First-principles data

At the r2SCAN level, Sn2FeNaO6 (C2/c) (spin-restricted) (remark: doubtful) shows a relative energy vs. the run started from ferromagnetic order of 1371 meV per Fe atom. At the r2SCAN level, FeBiO3 (R3c) (alternating spin-up and spin-down (0001) planes) (remark: doubtful: it includes the strain energy of another functional's geometry) shows a relative energy vs. the run started from ferromagnetic order of -584.3 meV per Fe atom. According to PBE, Fe6ScGe6 (P6/mmm) (spin-restricted) has a relative energy vs. the run started from ferromagnetic order of 197.8 meV per Fe atom. According to PBE, SnGaFe6 (P-6m2) (alternating spin-up and spin-down (0001) planes) (remark: doubtful: it includes the strain energy of another functional's geometry) has a relative energy vs. the run started from ferromagnetic order of 174.6 meV per Fe atom. According to PBEsol+U, FeNaF3 (Cmcm) (spin-restricted) (remark: doubtful: it includes the strain energy of another functional's geometry) has a relative energy vs. the run started from ferromagnetic order of 1996 meV per Fe atom. According to revPBE, alpha-FeSO4 (Cmcm) (no spin) (remark: doubtful: it includes the strain energy of another functional's geometry) has a relative energy vs. the run started from ferromagnetic order of 1806 meV per Fe atom. At the PBE+U level, Fe3AsO7 (R3m) (no spin) (remark: doubtful: it includes the strain energy of another functional's geometry) shows a relative energy vs. the run started from ferromagnetic order of 2499 meV per Fe atom. According to LDA+U, FePO4 (Cmcm) (spins alternating (001) planes) (remark: doubtful: it includes the strain energy of another functional's geometry) has a relative energy vs. the run started from ferromagnetic order of -35.03 meV per Fe atom. At the SCAN level, Fe2CsSiAs (I4mm) (alternating spin-up and spin-down (100) planes) (remark: doubtful: it includes the strain energy of another functional's geometry) shows a relative energy vs. the run started from ferromagnetic order of -93.91 meV per Fe atom. According to rVV10, FeTlO3 (R-3c) (spin-restricted) (remark: doubtful: it includes the strain energy of another functional's geometry) has a relative energy vs. the run started from ferromagnetic order of 382.9 meV per Fe atom. At the PW91 level, GaFe3B (Pm-3m) (spin-restricted) shows a relative energy vs. the run started from ferromagnetic order of 185.7 meV per Fe atom. According to PBEsol, Fe6GaSb (P-6m2) (spins alternating (0001) planes) (remark: doubtful: it includes the strain energy of another functional's geometry) has a relative energy vs. the run started from ferromagnetic order of 129.4 meV per Fe atom. According to LAK, Al8Fe4Zr (I4/mmm) (alternating spin-up and spin-down (110) planes) (remark: doubtful: it includes the strain energy of another functional's geometry) has a relative energy vs. the run started from ferromagnetic order of 10.80 meV per Fe atom. At the revPBE level, L10 FePd (spin-restricted) (remark: doubtful: it includes the strain energy of another functional's geometry) shows a relative energy vs. the run started from ferromagnetic order of 1119 meV per Fe atom. At the r2SCAN+rVV10 level, L12 AlFe3 (Pm-3m) (alternating spin-up and spin-down (111) planes) (remark: doubtful: it includes the strain energy of another functional's geometry) shows a relative energy vs. the run started from ferromagnetic order of 367.7 meV per Fe atom. According to LDA, SnFe3 (P63/mmc) (spin-restricted) (remark: doubtful: it includes the strain energy of another functional's geometry) has a relative energy vs. the run started from ferromagnetic order of 291.1 meV per Fe atom.